Calculated properties

GGA-PBEsol predicts that monoclinic Co2Fe3 (C2/m) ((001) in-plane biaxial strain of -1.2%) has a mean density of states in a window of roughly ±0.2 eV centred on E_F of 0.828 states/eV per atom, a spin polarization P close to the Fermi level of -50.27 %, a maximum site-projected spin moment of 2.561 μB, an energy relative to the unstrained structure of 4.617 meV per atom and an average in-plane stress (σ_xx + σ_yy)/2 (tensile > 0) of -5.702 GPa.